Simulation summary

Cu2MgSiTe4 in I-42m by HSE06 → p-type Fermi surface complexity factor calculated with the HSE06 hybrid functional 1.5, HSE06 hole effective mass along the lightest direction 0.41 m_0, m_h* in the heaviest direction (HSE06) 0.47 m_0, smallest HSE06 direct gap between the top two valence bands near the band edge 0.02 eV, assured hole Fermi surface complexity factor (HSE06) 1.5, assured DOS mass m_d* for holes from HSE06 0.59 m_0
Mg2ZnTe3 in Imm2 by HSE06 → p-type Fermi surface complexity factor calculated with the HSE06 hybrid functional 1.5, HSE06 hole effective mass along the lightest direction 0.61 m_0, m_h* in the heaviest direction (HSE06) 0.86 m_0, smallest HSE06 direct gap between the top two valence bands near the band edge 0.02 eV, assured hole Fermi surface complexity factor (HSE06) 1.5, assured DOS mass m_d* for holes from HSE06 0.94 m_0